Calculated properties

[DFT-r2SCAN] SrTa2O6 (space group C2/m), at a temperature of 600 K: upper cut-off frequency enclosing 50% of the integrated spectral thermal conductivity κ(ω) = 59 cm^-1, upper cut-off frequency enclosing 90% of the integrated spectral thermal conductivity κ(ω) = 363 cm^-1